{"formula": "As at the coincidence interface of Cu(111) with bcc Ta(110)", "case": "one solute atom per 0.78 nm², matched at 14:10 surface cells, rotated by 10.2°, Ta strained by 3.1% and -2.7%", "xc": "r2SCAN", "remark": "not checked against measurements; an idealized interface, with no sites tried inside the Ta; the conductor would break within itself first", "E(solute on Ta fracture surface) − E(substitutional solute in bulk Cu) [eV]": -2.55}
{"formula": "Sn at the coincidence interface of Cu(111) with two sheets of 2H-MoS2", "case": "area per solute 1.04 nm², supercell with 19:12 surface cells, rotation angle 6.6°, in-plane strains in MoS2 of -0.2% and -0.2%", "xc": "r²SCAN+rVV10", "remark": "not checked against measurements; an idealized interface, with no sites tried inside the MoS2", "surface segregation energy, substitutional solute in bulk Cu to the Cu fracture surface, negative if bound [eV]": -1.55}